Relaxed structures from a DFT study of N on O's site near the interface of amorphous Al2O3 on amorphous In3GaZn2O8

They can include metastable forms and reference structures, such as a clean host or a free molecule. Learned potentials proposed many of the starting structures, and made any amorphous part.

A periodic cell (Al52Ga10In30NO157Zn20, charge +4, net moment 1 μB), relaxed in r2SCAN:
270
Lattice="11 0 0 0 11 0 0 0 26.1985" pbc="T T T"
O 0.358 10.066 0.225
O 7.557 9.466 0.278
In 8.267 3.503 0.437
In 2.585 3.754 0.647
O 5.552 7.142 0.62
Zn 6.941 0.233 0.812
Zn 3.604 0.353 0.793
O 9.26 5.182 0.992
Ga 5.751 5.261 1.051
In 3.495 7.454 1.115
In 9.421 9.118 1.099
O 6.011 3.2 1.176
O 1.349 7.727 1.172
O 3.877 5.215 1.443
In 0.127 6.022 1.418
Zn 0.095 2.448 1.616
O 3.301 9.674 1.748
O 9.233 2.238 1.754
O 3.317 2.053 1.938
Zn 1.369 9.715 1.956
O 1.075 4.003 2.293
O 9.489 7.492 2.421
O 5.874 0.107 2.452
O 0.907 0.824 2.582
O 8.895 10.524 2.62
Zn 8.489 5.744 2.68
In 5.351 2.111 2.791
O 6.561 5.628 2.761
O 4.036 7.262 3.187
Zn 4.151 5.171 3.42
Ga 10.379 0.143 3.495
Ga 2.374 1.563 3.5
Zn 8.925 2.751 3.564
O 0.272 9.465 3.632
In 4.352 9.501 3.551
O 0.63 6.539 3.652
O 7.207 1.975 3.934
O 9.488 4.54 4.005
Ga 10.248 7.761 4.117
O 4.705 3.496 4.241
O 6.206 8.975 4.237
In 7.313 10.736 4.157
O 3.6 0.407 4.301
In 0.688 4.468 4.333
Zn 2.391 7.136 4.276
In 6.423 6.932 4.507
O 10.114 1.516 4.667
O 2.704 5.306 4.86
O 1.795 2.576 4.954
O 8.567 7.162 5.024
O 3.039 8.725 5.216
Zn 1.26 9.486 5.316
In 6.349 2.905 5.583
O 6.855 5.01 5.659
O 8.821 10.208 5.677
O 10.887 8.144 5.914
O 6.369 0.556 6.028
In 8.983 5.104 5.999
Zn 4.33 0.535 6.072
In 3.193 3.853 6.16
O 5.346 7.112 6.331
O 0.129 4.826 6.354
In 9.21 1.082 6.502
Zn 1.226 1.536 6.551
O 4.581 2.403 6.706
O 8.26 3.01 6.657
In 8.882 8.43 6.831
O 1.485 10.636 6.797
Zn 0.45 6.595 7.024
In 3.941 8.324 7.123
Zn 5.862 5.544 7.248
O 9.417 6.491 7.653
O 4.332 10.377 7.709
O 10.754 1.49 7.845
O 2.149 2.836 7.803
O 1.863 7.793 7.869
In 6.464 10.804 8.013
O 4.19 4.781 8.054
O 7.333 8.881 8.202
Ga 1.077 9.519 8.158
O 8.297 0.791 8.468
In 7.694 2.934 8.656
O 10.291 9.269 8.738
In 4.042 2.636 8.758
O 6.879 4.911 8.85
O 5.976 1.797 9.032
In 0.489 2.988 9.126
Zn 8.654 5.697 9.21
O 4.371 8.032 9.296
O 9.43 3.809 9.601
In 9.712 0.121 9.78
Zn 2.442 7.484 9.775
O 1.821 9.819 9.84
In 3.915 10.165 9.893
In 4.912 5.361 9.954
In 6.682 8.341 10.116
O 6 10.365 10.221
Ga 10.254 8.131 10.291
O 3.201 1.231 10.371
O 8.632 7.241 10.439
O 1.887 3.777 10.547
O 0.644 6.987 10.503
O 10.941 1.537 10.635
O 4.737 3.447 10.71
Zn 6.073 1.371 10.915
Zn 1.445 0.381 11.04
O 6.121 6.538 11.134
O 3.251 6.23 11.166
O 8.151 1.235 11.284
O 10.064 9.601 11.431
Ga 3.218 2.784 11.465
In 9.29 3.086 11.62
In 1.349 5.445 11.743
O 3.828 9.478 11.958
Zn 7.99 6.384 12.133
O 10.783 4.203 12.332
In 4.588 7.456 12.296
N 8.428 0.622 12.534
O 7.938 4.497 12.498
O 6.339 8.631 12.563
O 5.363 1.26 12.681
Zn 5.529 10.366 12.827
O 1.654 0.24 12.967
O 9.428 1.32 13.072
Ga 9.924 9.088 13.213
O 2.957 2.958 13.268
O 8.739 7.661 13.451
In 2.438 9.36 13.482
O 0.601 8.396 13.726
Ga 1.828 1.681 14.03
O 1.077 5.604 13.964
O 3.436 7.479 13.957
O 5.662 3.947 14.108
Al 10.898 4.294 14.06
Ga 5.896 2.104 14.206
Al 7.535 4.268 14.221
Zn 3.822 4.289 14.447
In 7.095 8.466 14.534
O 7.663 2.515 14.654
O 0.576 2.832 14.693
O 6.324 10.412 14.677
O 9.572 10.038 14.812
O 9.398 4.646 14.869
Al 0.747 7.06 14.888
In 9.095 1.116 15.287
O 7.233 5.753 15.288
O 2.939 9.374 15.537
O 1.85 1.024 15.816
O 10.217 7.252 15.812
Al 3.607 7.607 15.803
O 5.192 1.573 15.916
O 3.998 5.705 15.874
Al 8.926 6.012 15.925
O 5.563 7.669 15.911
O 1.895 6.874 16.173
Al 9.778 8.959 16.239
Al 6.122 0.066 16.276
O 2.933 3.438 16.272
Al 5.733 5.838 16.357
Al 1.907 10.409 16.428
Al 1.098 2.585 16.514
O 8.081 8.448 16.541
Al 2.313 5.171 16.66
O 7.793 0.389 16.811
O 10.315 2.027 16.761
Al 4.504 2.838 17.009
O 0.591 4.306 17.005
O 0.305 9.736 16.955
O 5.707 4.154 17.192
O 5.485 9.834 17.349
Al 9.726 3.567 17.454
O 8.84 5.13 17.459
Al 6.535 8.277 17.454
O 3.728 7.857 17.791
O 8.03 2.87 17.915
O 6.585 6.408 17.925
O 2.715 10.549 18.033
Al 7.227 4.448 18.11
Al 7.886 1.2 18.384
O 2.489 5.325 18.404
Al 4.103 9.466 18.351
O 4.157 2.021 18.525
O 1.408 2.367 18.459
Al 0.66 9.618 18.727
Al 2.656 6.999 18.911
Al 2.58 1.126 19.007
Al 1.04 4.412 19.044
O 6.434 0.589 19.179
O 10.292 3.49 19.191
O 1.291 8.064 19.153
O 6.783 8.556 19.215
O 10.057 9.113 19.317
O 9.335 0.852 19.37
O 10.984 5.794 19.425
Al 10.884 1.793 19.489
O 0.86 0.173 19.567
Al 7.165 6.823 19.68
O 7.491 4.765 19.849
Al 10.595 7.456 19.949
Al 5.104 1.553 20.047
Al 9.39 5.068 19.995
O 8.872 6.833 20.044
O 4.47 9.406 20.12
Al 6.338 9.984 20.321
Al 9.412 10.365 20.348
O 3.393 6.799 20.495
O 3.353 0.922 20.568
O 1.834 4.256 20.793
O 5.889 6.391 20.844
O 5.942 2.838 20.993
O 7.915 10.221 21.12
O 0.507 1.908 21.185
Al 6.109 4.647 21.339
Al 4.782 7.747 21.294
O 5.558 0.363 21.421
Al 0.943 0.202 21.578
O 9.813 4.647 21.642
Al 2.913 5.481 21.565
O 0.095 7.458 21.644
O 2.049 9.824 21.569
Al 3.785 10.442 21.589
O 10.383 10.437 21.785
O 6.112 8.789 21.93
Al 1.372 3.106 22.079
O 4.337 4.587 22.16
Al 6.509 1.666 22.363
Al 1.665 8.165 22.401
Al 0.074 5.768 22.548
O 3.604 8.293 22.577
O 8.174 2.277 22.712
O 1.862 6.291 22.731
Al 7.474 9.562 22.703
O 7.166 4.863 22.828
O 2.769 2.471 23.012
Al 8.794 4.087 22.993
O 0.617 4.053 23.31
O 1.038 0.504 23.432
O 3.962 10.927 23.356
Al 4.144 3.456 23.526
O 8.907 8.867 23.492
Al 10.359 9.949 23.47
O 6.977 0.076 23.592
O 5.58 2.423 23.704
O 9.797 5.871 23.799
Al 2.666 0.936 23.919
O 0.714 8.825 23.871
O 4.968 6.409 24.048
Al 6.52 5.748 24.248
Al 4.121 7.887 24.215
Al 8.579 1.536 24.301
Al 5.386 10.792 24.409
Al 9.205 7.352 24.464
O 9.831 0.303 24.582
O 9.337 3.348 24.612
O 5.375 9.073 24.819
O 7.515 7.089 24.879
Al 0.067 3.853 24.962
O 4.002 3.402 25.311
O 2.792 8.028 25.344
Al 0.53 0.604 25.368
O 2.341 0.637 25.584
Al 5.691 2.61 25.602
O 6.571 4.576 25.575
Al 1.006 8.407 25.637
O 7.467 1.779 25.678
O 10.247 7.772 25.816
O 5.182 0.778 25.868
O 0.441 2.332 25.859
Al 6.532 8.204 25.857
O 1.026 4.95 25.964

A periodic cell (Al52Ga10In30NO157Zn20, charge +5), relaxed in HSE06:
270
Lattice="11 0 0 0 11 0 0 0 26.1985" pbc="T T T"
O 0.375 10.066 0.214
O 7.574 9.466 0.267
In 8.293 3.542 0.38
In 2.601 3.75 0.62
O 5.544 7.155 0.576
Zn 6.982 0.245 0.781
Zn 3.647 0.34 0.787
O 9.288 5.196 0.971
Ga 5.75 5.276 1.018
In 9.442 9.139 1.042
In 3.514 7.469 1.105
O 6.043 3.222 1.151
O 1.381 7.725 1.157
O 3.879 5.221 1.414
In 0.14 6.041 1.364
Zn 0.098 2.461 1.592
O 9.229 2.274 1.707
O 3.3 9.673 1.763
O 3.325 2.048 1.929
Zn 1.363 9.733 1.946
O 1.083 4.012 2.277
O 5.878 0.151 2.413
O 9.499 7.532 2.361
O 0.89 0.836 2.576
Zn 8.485 5.8 2.626
O 8.883 10.546 2.56
In 5.371 2.135 2.73
O 6.563 5.664 2.702
O 4.011 7.253 3.196
Zn 4.043 5.125 3.379
Ga 10.346 0.164 3.463
Ga 2.37 1.568 3.476
Zn 8.876 2.767 3.495
O 0.594 6.547 3.625
O 0.247 9.491 3.62
In 4.255 9.481 3.59
O 7.189 1.964 3.983
O 9.433 4.55 3.961
In 7.259 10.709 4.048
Ga 10.23 7.784 4.054
O 4.648 3.457 4.17
O 6.125 8.995 4.21
O 3.515 0.363 4.332
In 0.615 4.481 4.284
Zn 2.351 7.118 4.269
In 6.324 6.937 4.413
O 10.077 1.538 4.638
O 2.645 5.278 4.837
O 1.737 2.578 4.91
O 8.496 7.175 4.905
O 2.936 8.716 5.242
Zn 1.177 9.522 5.334
In 6.224 2.961 5.534
O 6.76 5.041 5.579
O 8.761 10.242 5.557
In 8.883 5.125 5.916
O 10.795 8.156 5.884
Zn 4.317 0.525 6.069
O 6.349 0.582 6.081
In 3.057 3.831 6.152
O 5.287 7.114 6.247
In 8.869 1.18 6.294
O 0.029 4.834 6.292
Zn 1.033 1.557 6.44
O 4.483 2.402 6.665
O 8.086 3.101 6.65
In 8.752 8.432 6.654
O 1.256 10.653 6.868
Zn 0.321 6.589 6.981
In 3.884 8.265 7.096
Zn 5.781 5.548 7.184
O 10.502 1.687 7.638
O 9.266 6.517 7.55
O 2.023 2.802 7.774
O 4.239 10.325 7.754
O 1.805 7.706 7.852
O 4.099 4.735 7.98
O 7.258 8.943 8.019
Ga 1.054 9.388 8.132
In 6.344 10.856 8.083
O 8.146 0.87 8.389
In 7.571 2.986 8.648
In 3.944 2.662 8.7
O 6.77 4.975 8.837
O 10.264 9.237 8.751
In 9.907 0.256 9.092
O 5.862 1.862 9.117
In 0.395 3.007 9.089
O 4.387 7.697 9.123
Zn 8.552 5.794 9.152
O 9.343 3.884 9.57
In 6.483 8.169 9.749
Zn 2.291 7.527 9.822
O 1.798 9.662 9.837
In 4.686 5.504 9.853
In 3.779 10.309 9.927
O 5.875 10.145 10.202
O 3.264 1.327 10.312
O 10.976 1.345 10.396
O 8.488 7.34 10.417
Ga 10.13 8.195 10.368
O 1.706 3.86 10.498
O 0.445 6.94 10.487
O 4.527 3.609 10.746
Zn 5.646 1.978 11.062
O 5.987 6.593 11.086
O 3.086 6.3 11.18
O 7.837 1.813 11.253
Zn 0.884 10.878 11.271
Ga 2.957 2.83 11.396
In 9.056 3.531 11.611
O 10.307 9.571 11.602
In 1.198 5.49 11.768
O 3.774 9.401 11.89
N 8.304 0.815 11.96
Zn 7.745 6.721 12.228
In 4.527 7.42 12.327
Zn 5.69 10.274 12.305
O 10.795 4.009 12.394
O 9.277 1.112 12.585
O 7.841 4.789 12.644
O 5.464 1.1 12.711
O 6.252 8.529 12.815
O 1.636 0.163 13.021
O 2.929 2.898 13.226
Ga 10.048 9.061 13.356
O 8.719 7.811 13.556
In 2.547 9.354 13.574
O 0.972 5.607 13.93
O 0.702 8.4 13.875
O 3.452 7.461 14.01
Ga 1.855 1.626 14.054
Al 10.911 4.213 14.122
O 5.797 3.609 14.212
Ga 6.122 1.721 14.319
Al 7.546 4.184 14.31
O 7.928 2.365 14.485
Zn 3.988 4.048 14.505
In 7.1 8.68 14.666
O 0.622 2.771 14.753
O 6.614 10.725 14.82
O 9.426 4.572 14.945
O 9.691 10.093 14.911
Al 0.788 7.014 14.958
O 7.26 5.632 15.396
In 9.15 1.053 15.506
O 3.037 9.349 15.607
O 1.927 0.982 15.842
Al 3.673 7.557 15.841
O 4.09 5.644 15.867
O 10.24 7.226 15.858
Al 8.957 5.965 15.963
O 5.634 7.653 15.967
O 5.351 1.561 16.105
O 1.97 6.792 16.193
O 3.033 3.385 16.303
Al 9.848 8.941 16.314
Al 5.786 5.822 16.435
Al 6.265 0.096 16.519
Al 1.983 10.376 16.48
Al 1.187 2.545 16.569
O 8.129 8.499 16.589
Al 2.423 5.117 16.693
O 10.414 2.004 16.861
O 7.942 0.346 17.035
O 0.684 4.275 17.02
O 0.389 9.696 17.006
Al 4.594 2.822 17.116
O 5.754 4.161 17.312
O 5.55 9.783 17.399
Al 9.83 3.577 17.492
O 8.935 5.133 17.524
Al 6.603 8.241 17.52
O 3.783 7.813 17.822
O 8.113 2.877 17.931
O 6.676 6.401 17.973
O 2.772 10.515 18.089
Al 7.31 4.455 18.155
O 2.573 5.291 18.435
Al 4.154 9.421 18.387
Al 7.957 1.252 18.541
O 1.487 2.358 18.501
O 4.184 2.012 18.611
Al 0.749 9.604 18.779
Al 2.718 6.964 18.953
Al 2.629 1.097 19.069
Al 1.121 4.398 19.084
O 6.458 0.601 19.201
O 10.377 3.493 19.225
O 1.364 8.042 19.192
O 6.842 8.533 19.269
O 10.135 9.11 19.347
O 0.069 5.787 19.448
O 9.399 0.887 19.484
Al 10.956 1.796 19.52
O 0.914 0.174 19.589
Al 7.24 6.808 19.732
O 7.568 4.752 19.891
Al 9.469 5.066 20.008
Al 10.665 7.445 19.97
Al 5.126 1.524 20.11
O 8.95 6.823 20.053
O 4.528 9.38 20.147
Al 6.38 9.962 20.361
Al 9.475 10.354 20.379
O 3.469 6.778 20.531
O 3.398 0.867 20.626
O 1.902 4.256 20.825
O 5.957 6.37 20.876
O 5.99 2.823 21.015
O 7.968 10.209 21.129
O 0.579 1.905 21.208
Al 4.856 7.72 21.336
Al 6.166 4.626 21.36
O 5.623 0.343 21.455
Al 0.991 0.202 21.604
Al 2.975 5.474 21.605
O 2.057 9.801 21.571
Al 3.808 10.359 21.632
O 9.876 4.644 21.656
O 0.137 7.443 21.667
O 10.431 10.442 21.813
O 6.176 8.779 21.956
Al 1.429 3.107 22.098
O 4.392 4.569 22.188
Al 6.566 1.66 22.373
Al 1.694 8.163 22.41
Al 0.129 5.765 22.561
O 3.656 8.358 22.566
O 8.221 2.284 22.716
O 1.921 6.307 22.748
Al 7.531 9.568 22.717
O 7.217 4.856 22.842
O 2.808 2.46 23.032
Al 8.845 4.092 22.996
O 0.678 4.065 23.317
O 3.999 10.924 23.369
O 1.08 0.496 23.45
Al 4.19 3.427 23.53
O 8.956 8.868 23.505
Al 10.404 9.95 23.489
O 7.048 0.085 23.607
O 5.617 2.393 23.712
O 9.842 5.862 23.805
Al 2.707 0.927 23.932
O 0.755 8.826 23.876
O 5.031 6.482 23.964
Al 6.552 5.773 24.225
Al 4.163 7.936 24.208
Al 8.61 1.529 24.293
Al 5.438 10.822 24.397
Al 9.247 7.345 24.457
O 9.87 0.309 24.589
O 9.384 3.348 24.608
O 5.416 9.106 24.814
O 7.556 7.096 24.877
Al 0.107 3.853 24.953
O 4.04 3.4 25.309
O 2.835 8.044 25.34
Al 0.57 0.609 25.359
O 2.374 0.626 25.591
Al 5.725 2.609 25.594
O 6.579 4.607 25.558
Al 1.046 8.412 25.63
O 7.499 1.802 25.663
O 0.495 2.337 25.85
O 10.291 7.77 25.803
Al 6.555 8.21 25.835
O 5.222 0.785 25.867
O 1.057 4.946 25.958

A periodic cell (Al52Ga10In30NO157Zn20, charge +4, net moment 1 μB), relaxed in HSE06:
270
Lattice="11 0 0 0 11 0 0 0 26.1985" pbc="T T T"
O 0.354 10.069 0.224
O 7.551 9.471 0.3
In 8.263 3.561 0.374
O 5.434 7.124 0.372
In 2.562 3.732 0.629
Zn 3.641 0.348 0.8
Zn 6.974 0.258 0.826
O 9.232 5.224 0.951
Ga 5.699 5.286 0.979
O 6.04 3.264 1.132
In 3.46 7.463 1.117
O 1.343 7.726 1.149
In 9.428 9.156 1.064
O 3.841 5.214 1.406
In 0.101 6.041 1.379
Zn 0.052 2.456 1.611
O 9.184 2.297 1.707
O 3.275 9.668 1.752
O 3.292 2.057 1.939
Zn 1.343 9.766 1.959
O 1.041 4.008 2.28
O 9.48 7.532 2.349
O 5.828 0.187 2.419
O 0.841 0.845 2.582
O 6.523 5.742 2.63
Zn 8.451 5.807 2.635
O 8.835 10.575 2.554
In 5.354 2.181 2.731
O 3.972 7.246 3.169
Zn 4.02 5.131 3.384
Ga 10.292 0.165 3.492
Ga 2.317 1.582 3.492
Zn 8.836 2.778 3.509
O 0.56 6.541 3.604
O 0.211 9.499 3.605
In 4.221 9.477 3.594
O 7.15 1.994 3.976
O 9.396 4.564 3.957
Ga 10.201 7.781 4.048
In 7.193 10.746 4.094
O 4.647 3.483 4.172
O 6.106 8.98 4.152
O 3.407 0.326 4.319
In 0.581 4.475 4.293
Zn 2.313 7.108 4.261
In 6.306 6.929 4.418
O 10.052 1.57 4.638
O 2.605 5.274 4.825
O 1.699 2.586 4.939
O 8.463 7.181 4.881
O 2.905 8.695 5.218
Zn 1.16 9.531 5.324
O 8.749 10.286 5.528
In 6.193 2.902 5.588
O 6.755 5.011 5.562
In 8.853 5.11 5.939
O 10.765 8.181 5.854
O 6.204 0.523 5.983
Zn 4.189 0.496 6.066
In 3.025 3.865 6.182
O 5.183 7.038 6.191
O 10.991 4.87 6.278
In 8.98 1.186 6.374
Zn 1.048 1.575 6.537
O 4.394 2.373 6.63
In 8.726 8.469 6.619
O 8.053 3.065 6.715
O 1.298 10.665 6.84
Zn 0.274 6.626 6.996
In 3.826 8.227 7.087
Zn 5.787 5.532 7.18
O 9.241 6.575 7.514
O 4.174 10.277 7.734
O 10.523 1.617 7.779
O 1.984 2.852 7.811
O 1.737 7.76 7.852
O 7.153 8.891 7.905
O 4.102 4.697 7.968
In 6.281 10.832 8.004
Ga 1.007 9.473 8.161
O 8.104 0.772 8.291
In 3.906 2.617 8.704
In 7.553 2.94 8.751
O 6.782 4.989 8.822
O 10.238 9.33 8.812
O 5.751 1.736 9.019
Zn 8.595 5.81 9.127
O 4.362 7.612 9.077
In 0.387 3.02 9.183
In 9.72 0.319 9.369
O 9.523 4.074 9.509
In 6.464 8.109 9.664
In 4.673 5.475 9.846
Zn 2.281 7.535 9.815
O 1.819 9.666 9.841
In 3.788 10.345 9.915
O 5.855 10.062 10.153
O 3.105 1.296 10.316
O 8.487 7.384 10.399
Ga 10.152 8.209 10.371
O 10.949 1.395 10.54
O 0.445 6.929 10.482
O 1.758 3.846 10.568
O 4.56 3.561 10.714
O 7.765 2.307 10.759
Zn 5.87 2.084 11.054
O 5.983 6.584 11.063
O 3.084 6.301 11.183
Zn 0.992 10.935 11.249
Ga 3.019 2.795 11.427
N 8.281 0.233 11.488
In 8.993 3.677 11.526
O 10.426 9.542 11.635
In 1.183 5.47 11.764
O 3.789 9.405 11.886
Zn 7.739 6.814 12.226
Zn 5.705 10.263 12.219
In 4.538 7.419 12.303
O 10.743 3.979 12.409
O 8.72 0.443 12.519
O 5.545 1.095 12.652
O 7.92 4.928 12.739
O 6.278 8.521 12.811
O 1.667 0.16 13.056
O 3.015 2.872 13.26
Ga 10.131 9.06 13.382
O 8.759 7.869 13.57
In 2.597 9.355 13.59
O 0.947 5.609 13.918
O 0.764 8.403 13.936
O 3.514 7.467 14.021
Ga 1.905 1.628 14.074
Al 10.909 4.197 14.123
O 5.873 3.592 14.217
Ga 6.207 1.698 14.262
Al 7.607 4.191 14.329
O 8.031 2.352 14.396
Zn 4.062 4.023 14.533
In 7.127 8.7 14.662
O 0.691 2.797 14.771
O 6.662 10.744 14.811
O 9.761 10.117 14.93
Al 0.82 6.993 14.979
O 9.485 4.522 15.076
In 9.202 1.074 15.518
O 7.311 5.603 15.462
O 3.079 9.346 15.633
Al 3.715 7.553 15.849
O 1.966 0.984 15.862
O 4.139 5.635 15.888
O 10.273 7.221 15.882
Al 8.995 5.967 16.025
O 5.677 7.641 15.974
O 5.41 1.58 16.088
O 2.02 6.777 16.192
O 3.08 3.386 16.341
Al 9.883 8.945 16.323
Al 6.308 0.115 16.507
Al 5.824 5.814 16.467
Al 1.994 10.368 16.479
Al 1.248 2.557 16.589
O 8.161 8.5 16.592
Al 2.49 5.129 16.742
O 10.474 2.013 16.872
O 7.986 0.347 17.027
O 0.424 9.671 17.029
Al 4.638 2.799 17.133
O 0.75 4.288 17.068
O 5.777 4.153 17.355
O 5.582 9.795 17.358
Al 9.876 3.598 17.465
Al 6.623 8.25 17.512
O 8.987 5.16 17.6
O 8.157 2.88 17.867
O 3.845 7.813 17.853
O 6.707 6.395 18.001
O 2.752 10.501 18.098
Al 7.351 4.447 18.164
Al 4.186 9.455 18.358
Al 7.981 1.268 18.525
O 1.521 2.359 18.524
O 2.631 5.321 18.491
O 4.203 1.968 18.612
Al 0.832 9.585 18.801
Al 2.644 1.085 19.096
Al 1.153 4.408 19.084
Al 2.851 6.98 19.065
O 6.487 0.635 19.189
O 10.398 3.493 19.215
O 1.447 8.025 19.255
O 6.856 8.546 19.255
O 10.196 9.094 19.351
O 9.414 0.882 19.47
Al 10.968 1.799 19.504
O 0.097 5.784 19.467
O 0.924 0.178 19.597
Al 7.256 6.851 19.736
O 7.616 4.669 19.903
Al 9.491 5.053 19.991
Al 10.695 7.434 19.979
Al 5.133 1.488 20.119
O 8.964 6.813 20.053
O 4.539 9.576 20.065
Al 6.345 9.94 20.356
Al 9.479 10.338 20.35
O 3.383 0.895 20.676
O 3.586 6.749 20.659
O 1.908 4.239 20.843
O 6.064 6.31 20.919
O 5.985 2.812 21.019
O 7.967 10.178 21.093
O 0.544 1.905 21.215
Al 6.267 4.572 21.323
O 5.669 0.352 21.472
O 2.02 9.791 21.548
Al 0.974 0.202 21.576
Al 2.975 5.432 21.642
Al 3.789 10.298 21.607
O 9.893 4.644 21.654
O 0.135 7.439 21.684
Al 4.989 7.438 21.801
O 10.409 10.45 21.803
O 6.18 8.773 21.966
Al 1.397 3.097 22.104
O 4.396 4.549 22.259
Al 6.586 1.661 22.357
Al 1.69 8.166 22.413
Al 0.125 5.771 22.566
O 3.628 8.447 22.594
O 8.227 2.297 22.722
Al 7.549 9.587 22.697
O 7.238 4.836 22.847
O 1.924 6.306 22.763
O 2.757 2.425 23.047
Al 8.875 4.102 23.01
O 0.667 4.067 23.332
O 3.997 10.924 23.354
O 1.041 0.452 23.452
Al 4.165 3.348 23.524
O 8.965 8.891 23.503
Al 10.424 9.981 23.486
O 7.091 0.1 23.617
O 5.138 6.727 23.576
O 5.595 2.319 23.715
O 9.819 5.873 23.796
Al 2.673 0.876 23.918
O 0.747 8.82 23.883
Al 6.533 5.814 24.155
Al 4.147 8.065 24.241
Al 8.579 1.512 24.294
Al 9.234 7.365 24.445
Al 5.447 10.906 24.375
O 9.858 0.321 24.61
O 9.381 3.355 24.627
O 7.527 7.123 24.847
O 5.415 9.184 24.831
Al 0.102 3.847 24.97
O 4.01 3.387 25.301
O 2.815 8.028 25.342
Al 0.555 0.608 25.383
O 6.461 4.647 25.48
O 2.361 0.593 25.585
Al 5.701 2.62 25.593
Al 1.011 8.412 25.637
O 7.475 1.826 25.661
O 10.256 7.785 25.803
Al 6.545 8.245 25.823
O 5.211 0.808 25.884
O 0.509 2.339 25.869
O 1.031 4.955 25.969
